Calculated properties

When Cd2SnGeAs4 [I-4] is calculated with PBEsol, the atomic volume is 26.4 A^3/atom.

When neutral C at an interstitial site in filled β-Mn-type Mo₃NNi₂ (24-atom cell) is calculated with BEEF-vdW (remark: doubtful: the average over energy may be far from the value at the Fermi level itself, and can even change the other way), the D(E) averaged from about 0.4 eV below to about 0.4 eV above EF is 0.581 states/eV per atom.

When a substitutional Fe impurity (12-fold site) in A15 wolfram (1 in 32) is calculated with r²SCAN, the D(E) averaged from about 0.4 eV below to about 0.4 eV above EF is 0.405 states/eV per atom, the spin polarization ratio near the Fermi energy is 6.54 %, the total magnetization of the cell is 2.138 μB and the maximum local spin moment is 2.516 μB.

When Rh at the Pt position (site 1 of 2) in titanium platinum telluride (TiPt₃Te₈) [P3̄m1, No. 164] (1 in 12) is calculated with rVV10, the energy of substitution is -0.21 eV.

When In at the Sn position in intermetallic La₃RhAl₃Sn₂ [P31m, No. 157] (1 in 6) is calculated with rev-vdW-DF2 (remark: doubtful: it includes the strain energy of another functional's geometry), the energy of substitution is 0.46 eV.

When titanium indium oxide (Ti₉In₃O₂) [P3̄m1, No. 164] is calculated with r²SCAN, the a is 5.883 Å and the unit-cell edge length c is 7.257 Å.

When Sc substituting for Ta in Ba2LaTaO6 [C2/m] (1 in 4) is calculated with r²SCAN, the a is 10.59 Å, the cell parameter along the b axis is 6.095 Å, the unit-cell edge length c is 6.168 Å, the mean dopant–neighbour distance over the 6 closest atoms is 2.103 Å and the relative variation of the volume per atom is 0.591 %.

When zinc gold gallium antimonide (Zn₂Au₁₀Ga₉Sb₉) [P31m, No. 157] (close pair) is calculated with PET-MAD-S 1.6 (machine-learned potential), the defect–defect interaction energy (negative if attractive) is -0.097 eV.

When neutral antisite Pd on the Fe sublattice (next to 8 Co and 4 Fe) in intermetallic Fe₃Co₇Pd₂ [Pmmm, No. 47] (36-atom cell) is calculated with r²SCAN, the D(E) averaged from about 0.4 eV below to about 0.4 eV above EF is 0.725 states/eV per atom, the spin polarization ratio near the Fermi energy is -64.37 %, the total magnetization of the cell is 64.2 μB and the maximum local spin moment is 3.142 μB.

When the (001) face of barium silver hafnium selenide (BaAg₂HfSe₄) [I222, No. 23] (12.7 Å film) is calculated with optB88-vdW (remark: doubtful: it includes the strain energy of another functional's geometry), the surface energy per unit area is 0.39 J m-2.

When the (001) face of scandium selenide (Sc₃Se) [Cmcm, No. 63] (4.2 Å film) is calculated with r²SCAN, the D(E) averaged from about 0.2 eV below to about 0.2 eV above EF is 1.444 states/eV per atom.

We ran PBEsol on intermetallic ScFe₅ [P6/mmm, No. 191] and found that its D(E) averaged from about 0.4 eV below to about 0.4 eV above EF is 0.983 states/eV per atom, its spin polarization ratio near the Fermi energy is -0.05 % and its maximum local spin moment is 1.895 μB.

We ran HISS on the (110) ordered Hf₁.₅Zr₀.₅Co surface [Pmc2₁, No. 26] (7.6 Å film) and found that its calculated band gap is 0.00 eV.

We ran PET-OMAD-S (machine-learned potential) on Hg at the Al position (site 3 of 3) in intermetallic RuAl₆ [Cmcm, No. 63] (1 in 24) and found that its energy of substitution is 0.72 eV.

When the (010) surface of SrFe2ZrO6 [Pmn21] (11.0 Å film) is calculated with r²SCAN (remark: not the ground state), the D(E) averaged from about 0.2 eV below to about 0.2 eV above EF is 0.264 states/eV per atom, the spin polarization ratio near the Fermi energy is -6.54 % and the maximum local spin moment is 3.876 μB.

When Zr2GaN [R3m] is calculated with PBEsol, the D(E) averaged from about 0.4 eV below to about 0.4 eV above EF is 0.382 states/eV per atom.

We ran r²SCAN on a neutral Hf-on-Sc antisite in LuScHfO5 [Cmc21] (32-atom cell, from the pure elements) (remark: doubtful) and found that its defect formation energy is 2.54 eV.

We ran HSE06 on the (001) surface of orthorhombic CaZrO3 [Pnma] (11.1 Å film) and found that its calculated minimum direct band gap is 5.442 eV.

When barium gold indium germanide (Ba₂AuIn₄Ge₃) [P4̄m2, No. 115] is calculated with rev-vdW-DF2, the ΔEf is -0.39 eV atom⁻¹.

We ran PBE0 on neutral antisite Mg on the Cd sublattice (site 2 of 2) in ordered Mg₀.₆₂₅Cd₀.₃₇₅S [P4̄, No. 81] (32-atom cell) and found that its calculated width of the largest electronic gap close to EF is 4.263 eV and its calculated electronic gap between occupied and empty levels is 4.263 eV.

When neutral antisite Sc on the Sn sublattice in intermetallic MgSc₂Sn₂ [P4/mbm, No. 127] (30-atom cell) is calculated with PBEsol, the D(E) averaged from about 0.4 eV below to about 0.4 eV above EF is 0.670 states/eV per atom.

When the (100) surface of Tl2MnSiSe4 [I-42m] (4.0 Å film) is calculated with PBEsol+SOC (remark: not the ground state), the magnetization M is 0.62 μB per atom.

We ran r²SCAN on Sb substituting for S (site 4 of 7) in NbW3S7Se [Cm] (1 in 14) (remark: doubtful: it includes the strain energy of another functional's geometry) and found that its energy of substitution is 2.58 eV.

We ran HSE06 on the (100) surface of SrCaSb [I4/mmm] (9.7 Å film) and found that its electron affinity χ is 2.31 eV.

When a neutral Te vacancy (site 6 of 9) in Zn10STe9 [P1] (40-atom cell) is calculated with GW (G0W0@r2SCAN), the calculated width of the largest electronic gap close to EF is 1.629 eV and the calculated electronic gap between occupied and empty levels is 1.629 eV.

When a neutral Au vacancy in Pd2Au3AgIn3 [P-62m] (27-atom cell, from the pure elements) is calculated with GAM (remark: doubtful: it includes the strain energy of another functional's geometry), the defect formation energy is 0.67 eV.

When intermetallic YPd₃Au₄ [I4/mmm, No. 139] is calculated with MACE-MPA-0 (machine-learned potential), the bulk modulus B is 122 GPa.

When the (100) surface of SrMg4Ga2 [Cmmm] (11.3 Å film) is calculated with optB88-vdW, the electron work function is 3.88 eV.

We ran optB86b-vdW on Cd2HgZnSe4 [Amm2] and found that its calculated electronic gap between occupied and empty levels is 0.055 eV.

When the (100) face of sodium gallium iodide (Na₄GaI₅) [C2/m, No. 12] (13.1 Å film) is calculated with HSE06, the calculated minimum direct band gap is 3.669 eV.

We ran GAM on a neutral Ge vacancy in Rb2GeCl4Br2 [I4/mmm] (36-atom cell, from the pure elements) (remark: doubtful: it includes the strain energy of another functional's geometry) and found that its defect formation energy is 6.25 eV.

When the (010) face of scandium niobium boride (ScNb₂B₄) [Immm, No. 71] (8.4 Å film) is calculated with HISS, the D(E) averaged from about 0.2 eV below to about 0.2 eV above EF is 0.426 states/eV per atom.